Calculated properties

1. SnGe2N4 [Fd-3m], neutral N vacancy, 28-atom cell, from the pure elements: hybrid DFT (HSE06) (remark: doubtful: it includes the strain energy of another functional's geometry) defect formation energy 2.2 eV
2. monoclinic Ti$_3$Br$_5$Cl [Cm, no. 8]: r²SCAN+D3(BJ) cell volume per atom 22 Å^3/atom